Calculated properties

DFT (PBEsol) predicts that Ti at the Σ5 (001) twist grain boundary in fcc Ir (one solute per 0.74 nm² of boundary area) (remark: only its sign in r2SCAN was checked against measurements) has a Rice-Wang change in the work of separation per solute atom (negative if embrittling) (solute at its most stable site on either fracture surface) of -0.11 eV.
r2SCAN+rVV10 gives Fe grown pseudomorphically on Ag(111) (1 monolayer) a work function of 4.54 eV, a shortest distance from the first layer to substrate Ag of 2.72 Å, a Bader charge per atom of the first layer of 0.16 e, a magnitude of the top layer's Hirshfeld spin moment per atom of 3.18 μB and a top layer's d-band centre relative to the Fermi level of -1.37 eV.
r2SCAN ΔSCF on r2SCAN+rVV10 geometries gives a C atom (bonded to 2 H, N and C) of intact adsorbed BuNH2 on Si(100)-(2×1) with two Cl atoms per dimer, one at each end (surface coverage 0.85 nm⁻²) a core-level C 1s binding energy (from the vacuum level of the adsorbate-free surface, calibrated to one measured line) of 291.61 eV.
transition-state theory on r2SCAN+rVV10 gives the reaction NH2* → NH* + H* (decomposition of an adsorbed fragment; the group's H moves to a surface Si atom that is two bonds from its site) at two neighbouring top atoms (Si-NH2 and bare Si) on otherwise H-terminated 4H-SiC(0001) (cell cross-section 0.98 nm² parallel to the surface) (remark: this method missed its lab check on barriers) a log10 of the rate constant of crossing the barrier in s⁻¹ (1100 °C) of 6.7, a log10 of the rate constant of crossing the barrier in s⁻¹ (1350 °C) of 7.6 and a log10 of the rate constant of crossing the barrier in s⁻¹ (1600 °C) of 8.3.
HSE06 on r2SCAN geometries predicts that an O atom (bonded to 3 In and 1 Ga; 2.63 Å from the defect) at interstitial H (charge -1; as H on metal; nearest metals Ga at 1.6 Å, Ga at 2.6 Å, In at 2.7 Å, Zn at 2.9 Å and Ga at 3.0 Å) in InGaZnO4 in the amorphous phase (remark: such values missed their lab check; a learned potential made the glass; usually not the lowest form at this charge) has a quadrupole coupling C_Q of ¹⁷O of -2.46 MHz.
one-shot HSE06 on r2SCAN+rVV10 orbitals and geometries gives a free-standing (10-10) film of 6 cation layers cut from wurtzite (P63mc) ZnO (2×1 cell, with 1 NH3 taken up on each face per 34 Å² cell) (remark: not checked against measurements) a surface energy (mean of both faces, relative to the crystal and free NH3 at 0 K) of 0.5 J/m2, an energy relative to the bulk wurtzite (P63mc) phase and free NH3 at 0 K of 82.8 meV per cation and an energy change from the bare film (per NH3 taken up, negative if favorable) of -1.122 eV.
r2SCAN+rVV10 gives TiCl4 on Ru(0001)-(1×1)-H with H in fcc hollow sites (adsorbed as the whole molecule, 0.99 per square nanometre) a net Bader charge on the adsorbate of -0.04 e and a work function change on adsorption of 0.01 eV.
PBE0-D3(BJ)//ωB97X-D3(BJ) predicts that the gas-phase dissociative electron attachment e⁻ + SiMe3(NH2) → SiMe3⁻ + NH2 (remark: not checked against measurements) has a thermochemical threshold energy at 0 K of 3.72 eV.
r2SCAN meta-GGA predicts that N on O's site next to interstitial H in β-Ga2O3 [C2/m] (charge 0, at a 3-fold site of O, Cs symmetry, local vibrational mode: the highest of 3, mainly a stretch of N-H) has a harmonic wavenumber of 3205 cm-1, a harmonic wavenumber (D in place of the defect's H) of 2338 cm-1 and a harmonic wavenumber (¹⁵N in place of ¹⁴N at the defect's N) of 3198 cm-1.
B2GP-PLYP-D3(BJ)//ωB97X-D3(BJ) gives the gas-phase dissociative electron attachment e⁻ + Ta(NtBu)(NEt2) → Ta(NEt2) + NtBu⁻ (remark: not checked against measurements; spin-contaminated) a thermochemical threshold energy at 0 K of 6.09 eV.
r2SCAN+rVV10 gives the Cu(111) surface carrying 13.7 adsorbed fluorine atoms per nm², with no termination before adsorption (simulation cell with a 0.66 nm² cross-section parallel to the surface) (remark: a rebuilt layer, which a real surface needn't reach; this method missed its lab check on level shifts) a work function of 6.08 eV and a change in work function from the unmodified surface of 1.14 eV.
r2SCAN+rVV10 predicts that lone iron atom on a free-standing one-layer GaSe membrane with one missing Se atom in the top face (remark: this method missed its lab check) has a binding energy (at its deepest site, against the free atom, positive if bound) of 4.53 eV, an energy relative to the free atom (at the transition state for passing through) of -1.90 eV, an energy relative to bulk Fe (at its deepest site) of 0.35 eV, an energy relative to bulk Fe (at the transition state for passing through) of 2.99 eV, an energy relative to an adatom on the pristine sheet (at its deepest site) of -3.80 eV and an energy relative to an adatom on the pristine sheet (at the transition state for passing through) of -1.17 eV.